[SevenNet-l3i5 (machine-learned potential)] CaAuAs [P63mc]: K0 = 51 GPa
[hybrid DFT (HSE06)] Sc6Sn2C [Fm-3m]: K0 = 82 GPa
[PET-OMat-S (machine-learned potential)] Cu3RhAl4 [Cmmm]: K0 = 134 GPa
[DFT-PBEsol] YSc2InN4 [P-42m]: K0 = 136 GPa
[PET-OMAD-S (machine-learned potential)] HfRuIrAl [F-43m]: K0 = 218 GPa
[DFT-PBEsol] Ca2SbBr [R-3m]: K0 = 28 GPa
[SevenNet-0 (machine-learned potential)] Cd2Hg3SSeTe3 [Cm]: K0 = 35 GPa
[GAM] MgZrNi2 [P4/mmm]: K0 = 94 GPa